First-principles data

PBEsol+DMFT predicts that IrNi6Cu (Fmmm) has a largest local d moment surviving at long times in the paramagnet of 0.295 μB, a largest instantaneous d-shell magnetic moment of 1.046 μB and a quasiparticle mass enhancement of 1.835.

PBEsol+DMFT predicts that a neutral Ga vacancy in YMn2Ga2C (P4/mmm) (24-atom cell) has a largest local d moment surviving at long times in the paramagnet of 1.902 μB and a largest instantaneous d-shell magnetic moment of 2.642 μB.

PBEsol+DMFT predicts that V_N^× (next to 6 Ta) in Ta5Nb3C2N2 (P3m1) (supercell size: 48 atoms) has a largest local d moment surviving at long times in the paramagnet of 0.083 μB and a largest instantaneous d-shell magnetic moment of 1.690 μB.

PBEsol+DMFT gives Ge_As (site 3 of 3) in lanthanum rhodium nickel arsenide (La2Rh3NiAs4) (P-4m2) (with 25% germanium) a largest local d moment surviving at long times in the paramagnet of 0.100 μB and a largest instantaneous d-shell magnetic moment of 1.189 μB.